Simulation summary

When the Vac_O-Al_Ga complex in ZnGaInO₄ (P2/m, no. 10) (with its cations ordered, on the O site with 1 Ga + 3 In neighbours at a mean 2.15 Å, net spin 1 μB at charge +1 and 0 μB at charge 0, in a metastable form at charge 0) is calculated with r2SCAN (remark: one charge is never the lowest (negative U); the pair isn't bound at some charges; one charge would lose its carrier to a band), the mass-weighted displacement ΔQ between the charge states (+1/0) is 3.58 amu^½ Å and the largest displacement of an atom between the charge states (+1/0) is 0.19 Å.
We ran r2SCAN on an unsupported 1.17-nm-thick nanosheet with (010) faces, made of NiSi (Pnma, no. 62) (7 atomic layers, with 3.5 F atoms/nm² adsorbed in an ordered layer on the top face, 300 K, current along [100]) (remark: not checked against measurements) and found that its ballistic conductance per width is 7.83 G₀/nm, its ballistic conductance per cross-sectional area is 0.520 ×10¹⁵ S/m², its ratio to the bulk's ballistic conductance per area is 0.803, its ratio to the bulk's conductivity (at the same constant relaxation time) is 0.538 and its ratio to the clean film's ballistic conductance (along the same crystal direction) is 0.870.
When the gas-phase dissociative ionization e⁻ + AsO2F → AsOF + O⁺ + 2 e⁻ is calculated with PBE0-D3(BJ)//ωB97X-D3(BJ) (remark: not checked against measurements), the thermochemical threshold energy at 0 K is 16.42 eV.
We ran DD-PBE0 on HSE06 geometries on the Vac_O-Al_Ti complex in rutile TiO₂ (charge 0, spin 1/2, about C1 symmetry, nucleus: Ti with 6 O at 1.99 to 2.08 Å, with the most spin) (remark: hardly checked against measurements for such a metal; much of the isotropic part may be the PAW potential's error; the orbital term is left out, and may be large) and found that its isotropic ⁴⁷Ti hyperfine coupling a is 24.1 MHz.
When the reaction Si-O + HCl → Si-Cl + H-O of one molecule with one Si-O bond in Si₄₂C₁₀O₆₄ model of amorphous silicon oxycarbide containing 9 at.% carbon and no hydrogen (at one 1.67 Å bond picked as typical, with the attacked Si bonded to 3 O and 1 C, and the leaving O to 2 Si at an angle of 131° to the bond, with the molecule beside it, before it reacts) is calculated with r2SCAN+rVV10 (remark: the glass is a bond-switching model), the distance from the attacked Si to the leaving O is 1.67 Å, the distance from the attacked Si to the molecule's Cl is 5.76 Å, the distance from the molecule's Cl to the transferred H is 1.31 Å and the distance from the leaving O to the transferred H is 5.53 Å.
We ran RPBE ΔSCF on r2SCAN+rVV10 geometries on a C atom (bonded to 2 C; one of 2 alike) of gaseous 3-hexyne (isolated molecule) and found that its core-level C 1s binding energy (from the vacuum level, calibrated to one measured line) is 289.70 eV and its core-level C 1s binding-energy shift (relative to C bonded to 4 H in gaseous CH4) is -1.14 eV.
When the elementary step RhCl* → Rh* + Cl* on Rh(211) in the presence of 23.4 preadsorbed Si* per nm² (1.07 nm² cell) is calculated with rev-vdW-DF2 (remark: this method missed its lab check on clean surfaces' barriers; the surface itself rearranges; the layer rearranges into a lower form than its reference; an adsorbed state may be short-lived; the layer has a lower arrangement that the search missed; only an estimate, as no saddle converged; a reactant or product has no intact minimum; the top lies below the separated reactants or products), the reverse activation barrier from the separately adsorbed products is -0.53 eV.
We ran r2SCAN molecular dynamics on one impact of a neutral 15 eV Ar atom on amorphous SiO2 with 1.4 free OH per nm² (incident along the normal, aimed at a point 0.1 Å from the middle of the widest gap between the top atoms, on a line that passes 0.78 Å from O 3.4 Å below the top and 1.48 Å from Si 3.7 Å below the top, slab at 0 K, at the moment of the greatest force on the projectile) (remark: the total energy wasn't well conserved; one trajectory, not a mean; a learned potential made the glass) and found that its kinetic energy of the projectile is 7.70 eV.